Relaxed structures from a DFT study of NH2 on Te's site in free-standing monolayer 2H-MoTe2

They can include metastable forms and reference structures, such as a clean host or a free molecule. Learned potentials proposed many of the starting structures, and made any amorphous part.

A slab (H2Mo36NTe71, charge -1), relaxed in r2SCAN+rVV10:
110
Lattice="21.2375 0 0 -10.6187 18.3922 0 0 0 20" pbc="T T F"
Te 3.631 2.021 7.895
Te 0.038 2.067 7.947
Te 1.795 5.197 7.898
Te 7.119 2.037 8
Te 10.632 2.041 8.037
Te 14.159 2.038 8.047
Te 5.329 5.121 7.992
Te 8.871 5.114 8.029
Te -0.011 8.18 8.021
Te 3.553 8.213 8.001
Te 7.093 8.192 8.03
Te 1.762 11.249 8.035
Te 5.313 11.253 8.038
Te -0.008 14.3 8.044
Te 3.532 14.305 8.042
Te 7.074 14.31 8.048
Te -5.308 17.358 8.019
Te -1.765 17.36 8.033
Te 1.766 17.365 8.042
Te 5.295 17.363 8.035
Te 17.702 2.039 8.056
Te -1.768 5.033 8.066
Te 12.405 5.111 8.059
Te 15.939 5.1 8.06
Te -3.534 8.142 8.076
Te 10.633 8.184 8.057
Te 14.168 8.174 8.073
Te -5.315 11.237 8.075
Te -1.781 11.234 8.055
Te 8.858 11.255 8.059
Te 12.392 11.251 8.073
Te -7.105 14.328 8.075
Te -3.549 14.298 8.055
Te 10.616 14.321 8.06
Te -8.915 17.413 8.067
Te 8.847 17.378 8.056
Mo 1.885 3.128 9.566
Mo 3.549 0.036 9.782
Mo 7.082 0.003 9.81
Mo 21.15 0.127 9.848
Mo 19.531 2.931 9.848
Mo 5.327 3.05 9.76
Mo 8.857 3.065 9.82
Mo 12.391 3.058 9.842
Mo 15.914 3.061 9.849
Mo 0.031 6.119 9.784
Mo 7.091 6.138 9.805
Mo 10.626 6.133 9.841
Mo 3.535 6.155 9.761
Mo -1.759 9.188 9.845
Mo 1.773 9.196 9.811
Mo 5.312 9.204 9.821
Mo 8.854 9.203 9.842
Mo -0.004 12.259 9.839
Mo 3.535 12.261 9.833
Mo 7.074 12.268 9.843
Mo -5.311 15.34 9.843
Mo -1.773 15.326 9.839
Mo 1.762 15.322 9.836
Mo 5.298 15.328 9.839
Mo 8.837 15.319 9.849
Mo -0.004 18.389 9.832
Mo 3.534 18.383 9.839
Mo 7.05 18.376 9.833
Mo 14.174 6.124 9.86
Mo 17.712 6.081 9.862
Mo -5.301 9.187 9.866
Mo 12.394 9.2 9.861
Mo -7.083 12.275 9.866
Mo -3.54 12.261 9.857
Mo 10.619 12.28 9.86
Mo 12.352 15.365 9.861
N -0.432 1.797 11.218
H 0.425 2.292 11.442
Te 3.469 2.088 11.527
Te 1.773 5.023 11.525
Te 10.608 2.041 11.626
Te 14.148 2.031 11.64
Te 17.686 2.023 11.628
Te 7.058 2.052 11.596
Te -1.685 5.015 11.605
Te 5.291 5.099 11.553
Te 8.838 5.107 11.616
Te 12.388 5.102 11.639
Te -3.513 8.141 11.642
Te 0.022 8.136 11.604
Te 3.535 8.152 11.598
Te 7.072 8.166 11.616
Te 10.615 8.173 11.641
Te -1.763 11.23 11.642
Te 1.769 11.223 11.621
Te 5.301 11.232 11.627
Te 8.842 11.244 11.64
Te -7.095 14.347 11.642
Te -3.545 14.316 11.64
Te -0.006 14.302 11.632
Te 3.529 14.299 11.63
Te 7.062 14.304 11.64
Te -5.33 17.409 11.603
Te -1.785 17.378 11.62
Te 1.759 17.366 11.629
Te 5.297 17.364 11.639
Te 8.825 17.372 11.629
Te -8.887 17.494 11.602
Te 15.941 5.09 11.658
Te 14.165 8.169 11.655
Te -5.307 11.242 11.653
Te 12.387 11.25 11.655
Te 10.609 14.328 11.659
H -0.868 1.547 12.105

A slab (H2Mo36NTe71, charge -1), relaxed in r2SCAN+rVV10:
110
Lattice="21.2375 0 0 -10.6187 18.3922 0 0 0 20" pbc="T T F"
Te -0.008 2.046 7.532
Te 3.519 2.052 7.834
Te -1.775 5.099 7.83
Te 1.767 5.09 7.842
Te 10.638 14.283 7.823
Te -8.862 17.368 7.826
Te 8.852 17.38 7.826
Te 7.069 2.045 7.9
Te 10.62 2.043 7.91
Te 14.165 2.039 7.894
Te 17.705 2.035 7.854
Te 5.308 5.109 7.877
Te 8.847 5.107 7.911
Te 12.39 5.107 7.91
Te 15.925 5.117 7.862
Te -3.537 8.169 7.892
Te 0 8.181 7.861
Te 3.536 8.163 7.897
Te 7.076 8.172 7.907
Te 10.619 8.173 7.906
Te 14.161 8.175 7.903
Te -5.305 11.236 7.898
Te -1.767 11.239 7.9
Te 1.771 11.239 7.902
Te 5.305 11.233 7.898
Te 8.848 11.239 7.893
Te 12.397 11.232 7.893
Te -7.075 14.303 7.877
Te -3.533 14.301 7.9
Te 0.004 14.304 7.905
Te 3.541 14.308 7.903
Te 7.064 14.298 7.854
Te -5.301 17.363 7.857
Te -1.763 17.37 7.905
Te 1.783 17.37 7.913
Te 5.329 17.378 7.892
Mo -0.017 0.193 9.529
Mo -1.615 2.98 9.539
Mo 3.528 0.008 9.615
Mo 1.599 2.966 9.551
Mo 15.954 3.093 9.649
Mo -0.004 6.116 9.625
Mo 8.878 15.327 9.56
Mo 12.366 15.336 9.637
Mo 10.622 0.002 9.702
Mo 14.184 0.004 9.694
Mo 17.76 0.015 9.684
Mo 5.262 3.072 9.663
Mo 8.84 3.063 9.699
Mo 12.399 3.061 9.698
Mo 3.525 6.091 9.665
Mo 7.064 6.122 9.695
Mo 10.618 6.132 9.703
Mo 14.176 6.128 9.689
Mo 17.707 6.096 9.657
Mo -5.302 9.191 9.692
Mo -1.758 9.181 9.679
Mo 1.758 9.178 9.681
Mo 5.301 9.189 9.695
Mo 8.849 9.196 9.695
Mo 12.391 9.196 9.697
Mo -7.076 12.266 9.684
Mo -3.54 12.256 9.693
Mo 0 12.258 9.697
Mo 3.542 12.258 9.694
Mo 7.077 12.273 9.676
Mo 10.628 12.276 9.667
Mo -5.315 15.337 9.673
Mo -1.768 15.324 9.697
Mo 1.771 15.322 9.701
Mo 5.324 15.333 9.679
Mo -3.558 18.386 9.68
N -0.02 2.034 10.525
Te 3.399 2.041 11.401
Te 17.826 2.087 11.414
Te -1.714 4.991 11.398
Te 1.705 4.987 11.401
Te 7.145 14.366 11.438
Te 10.593 14.362 11.437
Te -8.93 17.469 11.371
H -0.094 1.987 11.549
Te 7.029 2.043 11.466
Te 10.621 2.045 11.492
Te 14.212 2.055 11.472
Te 5.276 5.089 11.477
Te 8.839 5.106 11.491
Te 12.402 5.108 11.486
Te 15.958 5.098 11.476
Te -3.52 8.134 11.464
Te -0.002 8.124 11.462
Te 3.52 8.135 11.469
Te 7.072 8.172 11.487
Te 10.618 8.18 11.494
Te 14.167 8.171 11.486
Te -5.312 11.239 11.484
Te -1.769 11.222 11.481
Te 1.772 11.223 11.481
Te 5.32 11.248 11.483
Te 8.855 11.264 11.467
Te 12.383 11.26 11.477
Te -7.112 14.338 11.454
Te -3.555 14.31 11.478
Te 0 14.301 11.494
Te 3.563 14.309 11.482
Te -5.358 17.388 11.455
Te -1.784 17.375 11.483
Te 1.789 17.375 11.488
Te 5.36 17.381 11.471
Te 8.991 17.623 11.543
H 19.859 0.837 12.468

A slab (H2Mo36NTe71, charge -1), relaxed in r2SCAN+rVV10:
110
Lattice="21.2375 0 0 -10.6187 18.3922 0 0 0 20" pbc="T T F"
Te -0.001 1.876 7.956
Te 0 8.341 8.167
Te 3.505 2.027 8.266
Te 17.727 2.025 8.268
Te 10.617 2.056 8.347
Te 14.188 2.051 8.349
Te 5.265 5.097 8.306
Te 15.97 5.095 8.306
Te 10.619 8.148 8.346
Te 3.49 8.171 8.348
Te -5.295 11.224 8.337
Te 5.296 11.227 8.336
Te 8.841 11.202 8.349
Te -1.771 11.298 8.34
Te 1.77 11.294 8.346
Te -7.07 14.269 8.334
Te -3.538 14.324 8.34
Te 0 14.349 8.331
Te 3.537 14.324 8.338
Te 7.069 14.27 8.336
Te 10.618 14.25 8.314
Te -8.829 17.292 8.262
Te 8.828 17.292 8.262
Te -5.305 17.36 8.303
Te -1.773 17.394 8.343
Te 1.77 17.393 8.345
Te 5.303 17.359 8.304
Te 7.045 2.053 8.351
Te -1.673 5.088 8.353
Te 1.666 5.1 8.359
Te 8.833 5.1 8.35
Te 12.403 5.1 8.353
Te 7.05 8.149 8.357
Te 14.188 8.148 8.354
Te -3.484 8.168 8.358
Te 12.397 11.202 8.351
H 0 3.783 9.928
Mo 0 0.024 9.971
Mo -1.546 2.812 9.997
Mo 1.544 2.816 9.996
Mo 10.616 0.02 10.14
Mo 5.222 3.07 10.11
Mo 8.834 3.063 10.141
Mo 12.402 3.06 10.141
Mo 16.007 3.068 10.11
Mo 3.515 6.083 10.102
Mo 7.035 6.09 10.135
Mo 10.616 6.115 10.144
Mo 14.203 6.092 10.135
Mo 17.725 6.069 10.103
Mo -0.014 6.501 10.073
Mo -5.279 9.193 10.134
Mo -1.677 9.249 10.118
Mo 1.687 9.235 10.118
Mo 5.275 9.195 10.134
Mo 8.845 9.161 10.142
Mo 12.395 9.158 10.142
Mo 7.069 12.234 10.136
Mo 10.618 12.234 10.133
Mo 14.17 12.236 10.136
Mo -3.554 12.287 10.135
Mo -0.004 12.328 10.132
Mo 3.557 12.289 10.135
Mo -5.321 15.34 10.122
Mo 5.317 15.338 10.122
Mo 8.865 15.296 10.102
Mo 12.373 15.294 10.101
Mo -1.768 15.354 10.135
Mo 1.768 15.351 10.136
Mo -7.1 18.375 10.066
Mo -3.57 18.389 10.126
Mo 3.568 18.39 10.126
Mo 7.1 18.372 10.066
N 0 1.813 11.029
Te -1.625 4.991 11.77
Te 1.62 5.003 11.762
Te -8.905 17.4 11.84
Te 8.905 17.401 11.841
Te 3.374 2.022 11.867
Te 17.857 2.019 11.865
Te 7.01 2.052 11.903
Te 10.617 2.054 11.936
Te 14.223 2.05 11.906
Te 5.233 5.085 11.93
Te 8.823 5.099 11.932
Te 12.412 5.099 11.929
Te 16.002 5.083 11.931
Te -3.467 8.14 11.883
Te 3.473 8.141 11.891
Te 7.041 8.145 11.918
Te 10.619 8.15 11.94
Te 14.197 8.145 11.922
Te -5.293 11.225 11.935
Te 5.294 11.226 11.936
Te 8.843 11.212 11.927
Te 12.396 11.212 11.925
Te -1.768 11.282 11.918
Te 1.767 11.277 11.912
Te -7.091 14.301 11.91
Te -3.551 14.331 11.923
Te -0.001 14.345 11.939
Te 3.549 14.331 11.925
Te 7.09 14.302 11.908
Te 10.619 14.286 11.915
Te -5.359 17.386 11.907
Te -1.787 17.396 11.926
Te 1.784 17.395 11.925
Te 5.356 17.385 11.907
H 0 1.807 12.044
Te 0 8.284 12.039

A slab (H2Mo36NTe71, charge -2, net moment 1 μB), relaxed in r2SCAN+rVV10:
110
Lattice="21.2375 0 0 -10.6187 18.3922 0 0 0 20" pbc="T T F"
Te 0.078 2.095 7.722
Te 3.603 2.023 7.924
Te 1.787 5.188 7.913
Te 7.102 2.03 8.036
Te 5.325 5.119 8.01
Te -0.02 8.181 8.04
Te 3.542 8.206 8.037
Te -5.325 17.353 8.04
Te 10.625 2.039 8.062
Te 14.155 2.037 8.051
Te -1.797 5.024 8.132
Te 8.864 5.11 8.061
Te 12.403 5.106 8.096
Te 15.934 5.124 8.082
Te -3.538 8.179 8.075
Te 7.089 8.188 8.059
Te 10.635 8.182 8.084
Te 14.177 8.182 8.108
Te -5.301 11.243 8.095
Te -1.772 11.241 8.09
Te 12.409 11.245 8.106
Te 1.766 11.253 8.061
Te 5.311 11.251 8.062
Te 8.857 11.252 8.097
Te -7.079 14.302 8.077
Te -3.546 14.306 8.092
Te 0.001 14.309 8.068
Te 3.551 14.319 8.08
Te 7.076 14.309 8.054
Te 10.633 14.291 8.075
Te -8.959 17.389 8.143
Te -1.767 17.362 8.062
Te 1.783 17.375 8.08
Te 5.344 17.393 8.059
Te 8.931 17.389 8.14
Te 17.77 2.112 8.15
Mo 1.775 3.093 9.58
Mo 3.542 0.032 9.802
Mo 5.307 3.068 9.785
Mo 8.848 3.058 9.847
Mo 0.039 6.124 9.799
Mo 3.538 6.13 9.785
Mo 7.076 6.13 9.833
Mo 1.758 9.199 9.837
Mo 5.307 9.202 9.846
Mo -3.553 18.382 9.838
Mo 10.612 0.003 9.859
Mo 14.184 0.008 9.865
Mo 17.708 0.001 9.859
Mo -0.052 0.435 9.851
Mo -1.397 2.84 9.853
Mo 12.387 3.036 9.869
Mo 15.843 3.095 9.87
Mo 10.617 6.132 9.869
Mo 14.171 6.132 9.888
Mo 17.657 6.177 9.891
Mo -5.279 9.211 9.895
Mo -1.764 9.183 9.87
Mo 8.851 9.191 9.869
Mo 12.396 9.198 9.89
Mo -7.05 12.274 9.895
Mo -3.537 12.264 9.885
Mo 0.008 12.272 9.866
Mo 3.541 12.259 9.859
Mo 7.056 12.278 9.868
Mo 10.634 12.267 9.888
Mo 8.847 15.232 9.87
Mo -5.325 15.341 9.871
Mo -1.761 15.331 9.866
Mo 1.767 15.326 9.864
Mo 12.395 15.256 9.892
Mo 5.329 15.351 9.864
N -0.349 1.844 11.451
Te 3.439 2.085 11.528
Te 1.755 5.017 11.54
Te 7.039 2.047 11.613
Te 17.753 2.102 11.579
Te -1.709 4.999 11.575
Te 5.285 5.097 11.592
Te 8.831 5.103 11.64
Te 0.015 8.126 11.631
Te 3.526 8.143 11.611
Te 7.066 8.163 11.64
Te 1.773 11.227 11.647
Te 3.55 14.313 11.644
Te -5.353 17.408 11.634
Te -1.786 17.381 11.647
Te 1.778 17.376 11.645
Te 8.917 17.381 11.587
Te -8.938 17.475 11.564
Te 10.601 2.04 11.655
Te 14.149 2.03 11.686
Te 12.386 5.095 11.657
Te 15.934 5.11 11.689
Te -3.513 8.18 11.7
Te 10.616 8.171 11.669
Te 14.174 8.177 11.677
Te -5.292 11.248 11.692
Te -1.753 11.234 11.66
Te 5.3 11.23 11.654
Te 8.839 11.242 11.655
Te 12.403 11.245 11.679
Te -7.066 14.321 11.699
Te -3.542 14.325 11.659
Te 0.004 14.31 11.663
Te 7.067 14.307 11.682
Te 10.62 14.298 11.696
Te 5.347 17.395 11.666
H 0.491 2.308 11.786
H -0.871 1.551 12.278

A slab (H2Mo36NTe71, charge -2, net moment 1 μB), relaxed in r2SCAN+rVV10:
110
Lattice="21.2375 0 0 -10.6187 18.3922 0 0 0 20" pbc="T T F"
Te 0.01 1.837 7.906
Te 0.009 8.278 8.245
Te 7.105 2.036 8.347
Te 14.149 2.038 8.348
Te 3.57 2.051 8.308
Te 17.685 2.053 8.311
Te 5.319 5.106 8.349
Te 15.934 5.108 8.347
Te -3.518 8.193 8.35
Te 3.535 8.196 8.349
Te 10.627 14.263 8.34
Te -8.809 17.292 8.267
Te 8.826 17.294 8.267
Te -5.28 17.358 8.323
Te 5.297 17.359 8.322
Te 10.627 2.042 8.378
Te -1.758 5.063 8.37
Te 1.776 5.064 8.369
Te 8.853 5.1 8.397
Te 12.401 5.099 8.397
Te 7.073 8.169 8.396
Te 10.627 8.156 8.392
Te 14.181 8.169 8.397
Te -5.296 11.24 8.369
Te 5.313 11.241 8.369
Te 8.852 11.216 8.385
Te 12.402 11.216 8.385
Te -1.766 11.266 8.378
Te 1.783 11.267 8.378
Te -7.056 14.277 8.358
Te -3.524 14.31 8.363
Te 0.009 14.321 8.361
Te 3.541 14.311 8.363
Te 7.073 14.278 8.358
Te -1.757 17.374 8.374
Te 1.774 17.374 8.374
H 0.01 3.764 9.889
Mo 0.01 0.013 9.975
Mo -1.488 2.743 9.98
Mo 1.509 2.743 9.98
Mo 7.072 0.002 10.149
Mo 14.183 0.002 10.149
Mo 5.36 3.066 10.135
Mo 15.894 3.072 10.135
Mo 3.589 6.172 10.135
Mo 17.663 6.167 10.135
Mo 0.008 6.361 10.085
Mo -1.731 9.203 10.147
Mo 1.748 9.204 10.147
Mo -5.298 15.335 10.144
Mo 5.315 15.336 10.144
Mo 8.866 15.308 10.12
Mo 12.389 15.308 10.12
Mo -7.081 18.361 10.073
Mo 7.097 18.362 10.073
Mo 10.627 0.004 10.17
Mo 8.851 3.036 10.175
Mo 12.402 3.037 10.175
Mo 7.069 6.118 10.174
Mo 10.627 6.12 10.186
Mo 14.185 6.117 10.174
Mo -5.271 9.216 10.17
Mo 5.288 9.217 10.17
Mo 8.857 9.182 10.182
Mo 12.397 9.182 10.182
Mo -7.062 12.253 10.167
Mo -3.546 12.28 10.166
Mo 0.008 12.295 10.162
Mo 3.562 12.281 10.166
Mo 7.079 12.254 10.168
Mo 10.627 12.251 10.164
Mo -1.758 15.329 10.163
Mo 1.775 15.329 10.163
N 0.011 1.78 11.076
Te 3.422 2.042 11.83
Te 17.832 2.045 11.828
Te -1.691 4.951 11.761
Te 1.709 4.952 11.761
Te -1.762 11.249 11.94
Te 1.779 11.249 11.94
Te -7.08 14.322 11.933
Te 7.097 14.323 11.933
Te 10.627 14.313 11.934
Te -8.892 17.415 11.851
Te -5.347 17.391 11.92
Te -1.777 17.377 11.948
Te 1.794 17.377 11.948
Te 5.364 17.392 11.921
Te 8.909 17.417 11.85
Te 7.061 2.029 11.962
Te 10.627 2.035 11.972
Te 14.193 2.03 11.961
Te 5.279 5.084 11.951
Te 8.841 5.092 11.963
Te 12.413 5.092 11.963
Te 15.973 5.085 11.954
Te -3.494 8.163 11.954
Te 0.009 8.209 12.005
Te 3.511 8.166 11.955
Te 7.059 8.166 11.958
Te 10.627 8.16 11.978
Te 14.194 8.166 11.958
Te -5.294 11.245 11.969
Te 5.311 11.246 11.97
Te 8.854 11.236 11.961
Te 12.4 11.236 11.961
Te -3.541 14.324 11.953
Te 0.009 14.32 11.965
Te 3.558 14.325 11.953
H 0.012 1.77 12.094

A slab (H2Mo36NTe71, charge -2, net moment 3 μB), relaxed in r2SCAN+rVV10:
110
Lattice="21.2375 0 0 -10.6187 18.3922 0 0 0 20" pbc="T T F"
Te 0.001 1.842 7.905
Te 0.001 8.264 8.244
Te 7.1 2.034 8.344
Te 14.139 2.036 8.346
Te 3.563 2.051 8.31
Te 17.676 2.054 8.313
Te 5.313 5.107 8.349
Te 15.923 5.108 8.347
Te -3.529 8.197 8.341
Te 3.529 8.199 8.339
Te 10.619 14.265 8.343
Te -8.819 17.295 8.27
Te 8.819 17.296 8.27
Te -5.288 17.357 8.324
Te 5.29 17.359 8.325
Te 10.619 2.04 8.378
Te -1.777 5.061 8.364
Te 1.778 5.062 8.363
Te 8.846 5.098 8.394
Te 12.391 5.098 8.395
Te 7.066 8.171 8.395
Te 10.618 8.157 8.391
Te 14.172 8.17 8.395
Te -5.306 11.242 8.368
Te 5.306 11.243 8.369
Te 8.845 11.219 8.385
Te 12.393 11.218 8.386
Te -1.774 11.263 8.376
Te 1.775 11.264 8.376
Te -7.065 14.28 8.361
Te -3.532 14.31 8.363
Te 0.001 14.32 8.361
Te 3.533 14.311 8.364
Te 7.065 14.281 8.362
Te -1.766 17.372 8.375
Te 1.767 17.373 8.376
H 0.003 3.778 9.881
Mo 0.001 0.019 9.977
Mo -1.497 2.749 9.979
Mo 1.502 2.748 9.979
Mo 7.064 0.002 10.149
Mo 5.357 3.064 10.134
Mo 15.88 3.07 10.135
Mo 3.582 6.183 10.131
Mo 17.652 6.178 10.131
Mo 0.001 6.343 10.08
Mo -1.74 9.197 10.142
Mo 1.742 9.198 10.142
Mo -5.305 15.335 10.145
Mo 5.305 15.337 10.146
Mo 8.859 15.311 10.124
Mo 12.379 15.31 10.123
Mo -7.089 18.36 10.075
Mo 7.089 18.361 10.076
Mo 10.618 0.003 10.17
Mo 14.175 0.003 10.15
Mo 8.844 3.036 10.174
Mo 12.394 3.035 10.174
Mo 7.064 6.118 10.172
Mo 10.618 6.119 10.184
Mo 14.174 6.118 10.172
Mo -5.277 9.216 10.168
Mo 5.277 9.216 10.168
Mo 8.849 9.184 10.182
Mo 12.388 9.183 10.182
Mo -7.071 12.254 10.168
Mo -3.553 12.278 10.164
Mo 0 12.292 10.16
Mo 3.553 12.28 10.165
Mo 7.072 12.254 10.169
Mo 10.618 12.253 10.166
Mo -1.766 15.327 10.163
Mo 1.767 15.327 10.164
N 0.002 1.788 11.077
Te 3.416 2.045 11.828
Te 17.823 2.048 11.828
Te -1.708 4.952 11.759
Te 1.709 4.952 11.759
Te 5.272 5.087 11.945
Te 15.964 5.088 11.949
Te -1.769 11.242 11.936
Te 1.769 11.244 11.936
Te -7.088 14.322 11.935
Te 7.089 14.323 11.935
Te 10.619 14.314 11.937
Te -8.901 17.419 11.854
Te -5.354 17.391 11.922
Te -1.785 17.375 11.949
Te 1.786 17.376 11.948
Te 5.355 17.392 11.923
Te 8.902 17.42 11.854
Te 7.055 2.029 11.963
Te 10.618 2.035 11.972
Te 14.183 2.03 11.964
Te 8.833 5.092 11.963
Te 12.403 5.092 11.962
Te -3.502 8.166 11.955
Te 0.001 8.195 11.995
Te 3.503 8.168 11.957
Te 7.051 8.167 11.956
Te 10.619 8.16 11.977
Te 14.187 8.167 11.956
Te -5.302 11.245 11.968
Te 5.302 11.246 11.968
Te 8.846 11.236 11.964
Te 12.392 11.236 11.962
Te -3.548 14.321 11.953
Te 0 14.316 11.964
Te 3.548 14.322 11.955
H 0.002 1.782 12.095

A slab (H2Mo36NTe71, charge -2, net moment 3 μB), relaxed in HSE06:
110
Lattice="21.0747 0 0 -10.5374 18.2512 0 0 0 20" pbc="T T F"
Te 0 1.827 7.924
Te 0 8.214 8.248
Te 3.538 2.024 8.311
Te 7.056 2.012 8.329
Te 14.019 2.012 8.329
Te 17.537 2.024 8.311
Te -3.497 8.161 8.326
Te 3.498 8.16 8.326
Te 10.538 14.15 8.333
Te -8.749 17.158 8.265
Te -5.244 17.223 8.322
Te 5.245 17.223 8.322
Te 8.749 17.157 8.265
Te 10.538 2.027 8.378
Te -1.759 5.025 8.387
Te 1.76 5.025 8.388
Te 5.261 5.064 8.37
Te 8.775 5.059 8.385
Te 12.299 5.059 8.385
Te 15.814 5.064 8.37
Te 7.006 8.108 8.39
Te 10.538 8.091 8.39
Te 14.069 8.108 8.39
Te 8.777 11.129 8.373
Te 12.298 11.129 8.373
Te -5.266 11.161 8.363
Te -1.759 11.186 8.373
Te 1.76 11.186 8.373
Te 5.266 11.161 8.363
Te -7.009 14.169 8.351
Te -3.504 14.202 8.354
Te 0 14.213 8.354
Te 3.504 14.202 8.354
Te 7.01 14.169 8.351
Te -1.75 17.238 8.366
Te 1.75 17.238 8.366
H 0 3.739 9.892
Mo -1.498 2.715 9.987
Mo 1.498 2.715 9.987
Mo -10.537 18.249 9.973
Mo 7.019 0.001 10.137
Mo 14.056 0.001 10.137
Mo 5.334 2.999 10.127
Mo 15.741 3 10.127
Mo -3.54 6.19 10.13
Mo 3.54 6.19 10.13
Mo 0 6.32 10.086
Mo -1.73 9.145 10.138
Mo 1.731 9.145 10.138
Mo 0 12.208 10.15
Mo 10.538 12.153 10.148
Mo -5.261 15.215 10.131
Mo -1.753 15.212 10.149
Mo 1.753 15.212 10.149
Mo 5.262 15.215 10.131
Mo 8.791 15.186 10.107
Mo 12.285 15.186 10.107
Mo -7.032 18.208 10.068
Mo 7.033 18.208 10.068
Mo 10.538 -0.002 10.156
Mo 8.771 3.017 10.162
Mo 12.304 3.017 10.162
Mo 7.02 6.075 10.162
Mo 10.537 6.061 10.171
Mo 14.055 6.075 10.161
Mo 8.776 9.116 10.167
Mo 12.299 9.116 10.167
Mo -5.236 9.154 10.157
Mo 5.236 9.154 10.158
Mo -7.022 12.161 10.152
Mo -3.527 12.193 10.152
Mo 3.527 12.192 10.152
Mo 7.022 12.161 10.152
N 0 1.757 11.062
Te -1.701 4.922 11.742
Te 1.701 4.922 11.743
Te 3.404 2.013 11.825
Te 17.671 2.013 11.825
Te -8.829 17.27 11.837
Te 8.83 17.27 11.837
Te 10.538 2.02 11.946
Te 5.23 5.044 11.912
Te 15.845 5.044 11.912
Te 8.766 5.053 11.948
Te 12.309 5.053 11.948
Te 6.996 8.107 11.937
Te 10.538 8.096 11.949
Te 14.079 8.107 11.937
Te 8.78 11.149 11.941
Te 12.296 11.149 11.941
Te -5.265 11.168 11.947
Te -1.756 11.173 11.922
Te 1.756 11.173 11.922
Te 5.266 11.168 11.948
Te -7.034 14.211 11.912
Te -3.52 14.215 11.935
Te 0 14.214 11.945
Te 3.52 14.215 11.935
Te 7.034 14.211 11.912
Te 10.538 14.196 11.912
Te -1.768 17.24 11.93
Te 1.768 17.24 11.93
Te -5.305 17.251 11.902
Te 5.305 17.251 11.902
Te 7.017 2.003 11.958
Te 14.058 2.003 11.958
Te -3.477 8.137 11.961
Te 3.477 8.137 11.961
Te 0 8.156 11.992
H -0.001 1.758 12.076

A slab (H2Mo36NTe71, charge +1), relaxed in HSE06:
110
Lattice="21.0747 0 0 -10.5374 18.2512 0 0 0 20" pbc="T T F"
Te 0 2.001 8.003
Te 3.494 2.033 8.282
Te 7.016 2.024 8.34
Te 14.058 2.024 8.341
Te 17.581 2.033 8.282
Te -1.797 5.065 8.251
Te 1.797 5.065 8.251
Te 5.284 5.065 8.318
Te 15.791 5.065 8.318
Te -3.522 8.103 8.332
Te 0 8.092 8.303
Te 3.522 8.103 8.333
Te -5.276 11.144 8.346
Te -1.758 11.138 8.343
Te 1.759 11.138 8.344
Te 5.276 11.144 8.346
Te -7.032 14.187 8.336
Te -3.515 14.183 8.345
Te 0 14.184 8.342
Te 3.516 14.183 8.345
Te 7.032 14.186 8.337
Te 10.537 14.179 8.317
Te -8.79 17.226 8.279
Te -5.267 17.227 8.308
Te -1.756 17.23 8.345
Te 1.757 17.23 8.345
Te 5.267 17.227 8.309
Te 8.791 17.226 8.279
Te 10.537 2.024 8.35
Te 8.785 5.063 8.351
Te 12.289 5.063 8.351
Te 7.032 8.105 8.352
Te 10.537 8.104 8.354
Te 14.043 8.105 8.352
Te 8.783 11.143 8.352
Te 12.292 11.143 8.351
H 0 4.076 9.915
Mo 0 0.153 9.993
Mo -1.598 2.957 9.998
Mo 1.598 2.958 9.998
Mo 3.488 0.007 10.067
Mo 17.587 0.007 10.067
Mo 5.222 3.045 10.102
Mo 8.771 3.036 10.135
Mo 12.304 3.036 10.135
Mo 15.853 3.045 10.102
Mo 0 6.029 10.06
Mo 3.509 6.046 10.099
Mo 17.566 6.046 10.099
Mo 7.017 6.07 10.133
Mo 10.537 6.078 10.144
Mo 14.057 6.07 10.133
Mo -1.747 9.085 10.115
Mo 1.747 9.085 10.115
Mo 5.268 9.112 10.134
Mo 8.784 9.117 10.144
Mo 12.291 9.117 10.144
Mo 15.807 9.112 10.134
Mo -3.519 12.15 10.131
Mo 3.519 12.15 10.132
Mo 0 12.151 10.129
Mo 7.03 12.165 10.135
Mo 10.538 12.173 10.133
Mo 14.045 12.165 10.134
Mo -5.283 15.217 10.118
Mo -1.757 15.198 10.13
Mo 1.757 15.198 10.13
Mo 5.283 15.217 10.118
Mo 8.808 15.226 10.1
Mo 12.267 15.226 10.1
Mo -3.534 18.243 10.119
Mo 0 18.247 10.133
Mo 3.535 18.243 10.119
N 0 1.988 10.985
Te 3.386 2.029 11.842
Te 17.689 2.029 11.843
Te -8.849 17.322 11.839
Te 8.849 17.322 11.839
Te 6.98 2.023 11.9
Te 10.537 2.021 11.922
Te 14.095 2.023 11.9
Te -1.734 4.973 11.862
Te 1.734 4.973 11.862
Te 5.249 5.048 11.908
Te 15.826 5.048 11.908
Te 8.774 5.058 11.927
Te 12.301 5.058 11.927
Te 0 8.039 11.889
Te -3.501 8.071 11.902
Te 3.501 8.071 11.902
Te 7.021 8.098 11.926
Te 10.538 8.104 11.936
Te 14.055 8.098 11.925
Te -5.273 11.145 11.923
Te -1.755 11.122 11.907
Te 1.755 11.122 11.908
Te 5.273 11.145 11.923
Te 8.784 11.156 11.926
Te 12.291 11.156 11.926
Te -7.05 14.219 11.901
Te -3.527 14.192 11.909
Te 0 14.182 11.918
Te 3.527 14.192 11.909
Te 7.05 14.219 11.902
Te 10.538 14.216 11.91
Te -1.77 17.234 11.911
Te 1.771 17.234 11.912
Te -5.312 17.252 11.893
Te 5.313 17.252 11.893
H 0 1.999 11.997
